Computed values

Cd substituting for Bi in tetradymite-type Bi2Te2Se (R-3m) (1 in 14) was studied in r2SCAN+D3(BJ), where its energy of substitution equals 0.43 eV.

An I atom occupying a Te lattice site (ITe) (site 1 of 6) in In3 Sb1 Te6 (P21/m) (1 out of 24) was studied in r2SCAN+D4, where its energy of substitution equals 0.10 eV.

A Ga atom occupying a Ni lattice site (GaNi) in Nb3 Ni1 S6 (P6322) (1 out of 4) was studied in r2SCAN+rVV10, where its energy of substitution equals 0.10 eV.

Within r2SCAN+D3(BJ), a Pt atom occupying a Sn lattice site (PtSn) in ordered chalcopyrite zinc tin phosphide (1 out of 10) is found to have an energy of substitution of 1.29 eV.

A N atom occupying a Sb lattice site (NSb) in zinc-blende indium antimonide (F-43m) (1 out of 16) was studied in PBEsol, where its energy of substitution equals 1.31 eV.

A Ni atom occupying a Co lattice site (Ni_Co) in L12 VCo3 (1 out of 24) was studied in PET-OMat-S (machine-learned potential), where its energy of substitution equals -0.07 eV.

A Zn atom occupying an Al lattice site (ZnAl) in Al4 Ir1 Si2 Y1 (P4/mmm) (1 out of 16) was studied in PBEsol (remark: doubtful), where its energy of substitution equals 0.30 eV.

Within r2SCAN+rVV10, Ge substituting for O in rutile VO2 (P42/mnm) (1 in 16) is found to have an energy of substitution of 3.57 eV.

Within PBEsol, an Ag atom occupying a Cu lattice site (AgCu) in Cu2 Ge2 Np1 (I4/mmm) (1 out of 10) is found to have an energy of substitution of 0.59 eV.

Within r2SCAN+SOC, a Zr atom occupying a Hf lattice site (ZrHf) in Ge2 Hf2 Nb1 Ta1 (Immm) (1 out of 10) (remark: doubtful: it includes the strain energy of another functional's geometry) is found to have an energy of substitution of -0.26 eV.

Within PET-OMat-S (machine-learned potential), Zr substituting for Nb in Nb3Te4 (P63/m) (1 in 12) is found to have an energy of substitution of -0.94 eV.

An I atom occupying a S lattice site (IS) (next to 4 Cd) in Cd3 S2 Te2 Zn1 (Pm) (1 out of 8) was studied in PBEsol, where its energy of substitution equals 1.14 eV.